Simulation summary

KNaCa2(CO3)2F2 [P-3m1] by HSE → ion-clamped dielectric constant 2.08, minimum optical phonon frequency at q = 0 -59 1/cm, highest zone-centre phonon wavenumber with the longitudinal-optical (LO) correction 1611 1/cm
KLiSiF6 [P312] by r²SCAN → ion-clamped dielectric constant 1.78, minimum optical vibrational frequency 93 1/cm, highest zone-centre phonon wavenumber with the longitudinal-optical (LO) correction 840 1/cm, 1/ε∞ − 1/ε_0 0.341